* free-standing (001) slab of polar orthorhombic (Pca21) HfO2 with 6 cation layers, polar axis c, 1×2 cell, with 2 × (OH⁻ added on the positive face and H⁺ added on the negative face), doped with 1 Ce for Hf per 52 Å² cell, dopants in the middle layers: PBEsol on r2SCAN+rVV10 geometries (remark: not checked against measurements; includes a lasting rearrangement of the host) solution energy (taking up fluorite CeO2 and giving off monoclinic HfO2) 0.457 eV per Ce